Simulation summary

At the rev-vdW-DF2 level, IrAl(110) slab with Al/Ir termination and an AlF adsorbate layer (slab cell with a surface area of 1.02 nm²) (remark: not checked against measurements) shows an average adsorption energy per adsorbate at a coverage of 11.7 nm⁻² (negative if bound) of -2.59 eV.

According to r2SCAN+rVV10, Hf0.5Zr0.5O2 in the tetragonal P42/nmc structure with B replacing 12.5% of the cations, charge-balanced by vacancies on 3.12% of the O sites (fully relaxed Hf14Zr14B4O62 supercell, one special quasi-random structure) (remark: the tetragonal cell is distorted, and is tetragonal only on average) has a volumetric mass density of 7.669 g/cm^3.

According to DFT-r2SCAN, an O atom (bonded to 3 In; 3.38 Å from the defect) at interstitial H (charge +1; as a hydroxyl; nearest metals Zn at 2.4 Å, Zn at 2.6 Å, In at 2.7 Å, In at 2.9 Å and Zn at 3.0 Å) in amorphous oxide with a metal composition of In:Ga:Zn = 5:1:6 (remark: such values missed their lab check; a learned potential made the glass; the sign means little, as η is near 1) has a nuclear quadrupole coupling constant C_Q of ¹⁷O of -3.15 MHz and an asymmetry parameter of the nuclear quadrupole interaction of 0.99.

At the ωB97M-V without VV10//ωB97X-D3(BJ) level, gaseous Rh(C5Me5)(cod) (name: (1,5-cyclooctadiene)(pentamethylcyclopentadienyl)rhodium) (remark: not checked against measurements) shows a mean static electronic polarisability of 34.9 Å³.

According to HISS + one-dimensional multiphonon theory with HSE06 coupling, a Si interstitial (Si_i) in 4H-silicon carbide (space group P63mc, no. 186) (net magnetization 1 μB (q = +1), 0 μB (q = 0)) (remark: a lower state was found; one charge is never the lowest (negative U); other routes probably dominate; such values missed their lab check badly, and real capture can be far faster) has a direct multiphonon electron capture cross-section at 300 K, charge state +1 of 8.3e-19 cm².

At the r2SCAN+rVV10 level, single Mn atom on freestanding 1H-MoTe2 monolayer with an Te divacancy formed by removing the top and bottom Te atoms of one column (remark: not checked against measurements; assumes that the spin changes freely; leaving the opening costs more) shows a trans-sheet penetration energy barrier measured from the deepest adsorption or binding site of 1.01 eV.

According to r2SCAN+rVV10, the band of the Al-N stretch of NH2 bonded to Al (mixed with the motion of the slab's own bonds; the lower in wavenumber of 2 such; 2 modes per cell) at the reacting site before the step N-H* + Hf(NMe2)4 → N-Hf(NMe2)3* + HNMe2 on saturated AlN(10-10) with one Al–NH2 bond per topmost Al and one N–H bond per topmost N (0.9 nm² per periodic cell) has an intensity-weighted mean harmonic frequency of 715 cm-1 and a harmonic band position after H → D exchange of 693 cm-1.

Experimentally, TiN (Fm-3m) has a work function of 4.7 eV. At the DFT-r2SCAN level, the (110) surface of cubic titanium nitride (space group Fm-3m, no. 225) (slab with a stepped cut, 16.5 Å thick, in-plane periodicity 4.23 Å by 5.98 Å) (remark: r2SCAN probably overstates the clean faces' magnetism) shows an E_vac − E_F of 2.83 eV.

According to r2SCAN+rVV10//rev-vdW-DF2, the reaction CH2C(O)CC(C)O* → CHC(O)CC(C)O* + H* on Mo(321) (remark: not checked against measurements) has a ΔE_rxn (species adsorbed separately) of -0.66 eV.

According to HSE06 on r2SCAN geometries, an O atom (neighbours Ga at 1.84 Å (which has 4 O), Zn at 1.92 Å (4 O), Zn at 1.94 Å (4 O); H at 2.15 Å; 2.15 Å from the defect) at interstitial H (charge 0; as H on metal; nearest metals Zn at 1.7 Å, Ga at 2.0 Å, Zn at 2.3 Å, Ga at 2.5 Å and Ga at 3.4 Å) in amorphous oxide with a metal composition of In:Ga:Zn = 1:1:2 (remark: a learned potential made the glass; the structure isn't a minimum in HSE06; this form is never the stable one in HSE06) has a ¹⁷O Fermi contact term of -51.0 MHz, a principal ¹⁷O HFCC (smallest in magnitude) of -13.0 MHz, an intermediate-magnitude principal value of the ¹⁷O hyperfine tensor of -13.0 MHz and a principal ¹⁷O HFCC (largest in magnitude) of -129 MHz.

At the DD-RSH-CAM level, a Fe interstitial (Fe_i) in triclinic ordered Hf0.5Zr0.5O2 (space group P-1, no. 2) (alloy with an ordered atomic arrangement) shows a nearest-neighbor Fe-O distance (charge state +4) of 1.78 Å, a nearest-neighbor Fe-O distance (charge state +3) of 1.81 Å, a nearest-neighbor Fe-O distance (charge state +2) of 1.96 Å, a nearest-neighbor Fe-O distance (charge state +1) of 1.98 Å, a nearest-neighbor Fe-O distance (charge state 0) of 1.99 Å and a nearest-neighbor Fe-O distance (charge state -2) of 1.98 Å.

According to ωB97X-D3(BJ), the gas-phase insertion pathway from SiBr4 + SiCl2 to SiBr3SiBrCl2 has a reacting Si-Br bond length in reactant 1 of 2.18 Å, a Si-Br Mayer BO (reacting bond, reactant 1) of 1.26 and a Hirshfeld charge q_Si in reactant 1 of 0.25 e.

According to DFT-HSE06, interstitial Zr in monoclinic ZrO2 (space group P21/c) (in its lowest form at each charge) (remark: not checked against measurements) has a formation enthalpy change ΔH_f of the defect (q = +2, E_F = E_VBM) at -1.5% hydrostatic volumetric strain of 286 meV, a formation enthalpy change ΔH_f of the defect (q = +2, E_F = E_VBM) at +1.5% hydrostatic volumetric strain of -324 meV, a ΔE_form (-2% biaxial strain, (001) plane, q = +2, E_F at VBM) of 243 meV, a ΔE_form (+2% biaxial strain, (001) plane, q = +2, E_F at VBM) of -359 meV, a ΔE_f (q = +2, E_F = E_VBM) at -1% strain under uniaxial stress along [100] of 8 meV and a ΔE_f (q = +2, E_F = E_VBM) at +1% strain under uniaxial stress along [100] of -25 meV.

According to r2SCAN + spin-orbit coupling + a Boltzmann size-effect model, tetragonal Sc3MgRu2 (space group P4/mmm, no. 123) (orientation-averaged, single crystal, diffuse surface scattering (p = 0)) (remark: not checked against measurements; its bulk resistivity comes from a calculation that missed its lab check) has a square-wire resistivity at 295 K and 5 nm linewidth of 39.1 μΩ cm, a square-wire resistivity at 295 K and 10 nm linewidth of 25.5 μΩ cm, a square-wire resistivity at 295 K and 20 nm linewidth of 18.6 μΩ cm and a square-wire resistivity at 295 K and 50 nm linewidth of 14.6 μΩ cm.

According to PBEsol on rescaled r2SCAN geometries, a free-standing (10-10) nanofilm (thickness 0.35 nm) of hexagonal vanadium disilicide (space group P6222, no. 180) (atomic layers: 5, termination: Si on both faces, as-cut spacing to next Si layer: 0.64 Å, temperature: 300 K, transport direction: [1-210]) (remark: not checked against measurements; functionals differ widely on its moments) has a G_ball/W of 3.61 G₀/nm, a ballistic conductance per unit cross-sectional area of 0.803 ×10¹⁵ S/m², a (G_bal/A)/(G_bal/A)_bulk of 1.87 and a CRTA conductivity divided by the bulk value at identical τ of 3.82.

According to DFT-r2SCAN, (001) cleavage of orthorhombic nickel monosilicide (space group Pnma, no. 62) (MnP-type, b < a < c, cleaved between atomic layers 0.93 Å apart, both faces Si-terminated) has a bonds cut per unit area of the cleavage plane of 46.8 per nm² and an elastic stiffness C′_33 (x′_3 along the plane normal) of 257 GPa.

According to r2SCAN+rVV10, free-standing monolayer 1T-ZrSe2 has a theoretical band gap, E_g of 0.84 eV.

At the r2SCAN-D4/SMD//B3LYP-D4 level, H2O2 + Si(OH)(OSiH3)3 → H2O + Si(OOH)(OSiH3)3 (in water) (purely implicit solvation in pure water, undissociated molecules at 1 M) (remark: checked against only a few measurements) shows a Gibbs free energy of reaction at 25 °C of 23.2 kJ/mol.

At the r2SCAN with semicore states level, an O atom (bonded to 2 Ga and 1 Zn at 1.87 to 1.96 Å) in amorphous In-Ga-Zn oxide (In:Ga:Zn = 1:3:2) (defect-free, quenched sample 2) (remark: such values missed their lab check; a learned potential made the glass) shows a nuclear quadrupole coupling constant C_Q of ¹⁷O of 5.40 MHz.

According to r2SCAN-D4//ωB97X-D3(BJ), the gas-phase dissociative electron attachment e⁻ + Zr(OMe)4(OH2) → Zr(OMe)4⁻ + H2O (remark: not checked against measurements) has a thermochemical reaction threshold ΔE(0 K) of 0.77 eV.

At the rev-vdW-DF2//r2SCAN+rVV10 level, the reaction Co(CO)2* → Co(CO)2(g) at the added Co atom (originally bonded to 3 Co) on Co(0001) with an adatom (1.31 nm² slab cell) (remark: not checked against measurements) shows an energy change on desorption of the etch product of 3.66 eV.

According to r2SCAN-D4//ωB97X-D3(BJ), the gas-phase DEA reaction CoF(CO)2 + e⁻ → Co(CO)2⁻ + F (remark: not checked against measurements; a ground state's spin is unsure) has a thermochemical reaction threshold ΔE(0 K) of 3.67 eV.

At the r2SCAN+rVV10 level, La,Ge-codoped polar orthorhombic (Pca2_1) Hf0.5Zr0.5O2 with La on 6.25% and Ge on 3.12% of the cation sites and compensating vacancies on 1.56% of the O sites (cell relaxed to zero stress, single Zr15Hf14La2GeO63 SQS, all units switched together via the tetragonal structure) (remark: includes an atom's hop to another site) shows a mean anion displacement relative to the cations of 0.518 Å and an average effective charge carried by an anion during switching of -1.96 e.

According to ωB97M-V/SMD//B3LYP-D4 with 12 explicit outer waters, [Ni(C5H7O2)(OH)(H2O)3] dissolved in water (octahedral, triplet, ligand bound by 2 carbonyl O; ligand, in any protonation state: acetylacetonate) has a total IAO charge of the explicit outer hydration shell of -0.16 e.